Computed values

compound  symmetry  case  theory  result
Mg4Se3S  I-42m  neutral Mg vacancy  r²SCAN+rVV10  ΔM_tot per vacancy 0.00 μB
orthorhombic AgAu₂NaO₆Ti₂  Cmcm, orthorhombic  -  DFT (r2SCAN)  net spin moment 0.00 μB per atom
La4Pd2ThTe8  P2  -  r²SCAN+rVV10  bulk modulus B 54 GPa
KThMg2P2N  P4/nmm  -  hybrid DFT (HSE06)  calculated VBM–CBM gap 2.10 eV
NaLa3CdO6  R-3c  -  DFT (r2SCAN)  bulk modulus B 103 GPa
(0001) hexagonal C₃Pt₂W₄ surface  P6₃/mmc, hexagonal  -  DFT (r2SCAN)  vacuum work function 4.75 eV
Lu2Ni2In  Cmmm  -  DFT (r2SCAN)  mass density 10.16 g/cc; ΔE vs. competing phases -28 meV/atom; cohesive energy (E_coh) 4.63 eV per atom; density of states at the Fermi level 0.48 per eV per atom
Hf2MnAl3  R-3m  (21-31) surface  DFT (r2SCAN)  vacuum work function 3.93 eV
tetragonal GeSiW  I4mm, tetragonal  -  DFT (r2SCAN)  formation enthalpy -0.06 eV per atom
orthorhombic Ir₂OsTa  Cmcm, orthorhombic  -  DFT (r2SCAN)  net spin moment 0.00 μB per atom
orthorhombic AsCo₂LaN  Cmcm, orthorhombic  -  DFT (r2SCAN)  mean atomic volume 14.6 Å3/atom
trigonal B₄Hf₃In₂  P-3m1, trigonal  -  DFT (r2SCAN)  mean atomic volume 14.1 Å3/atom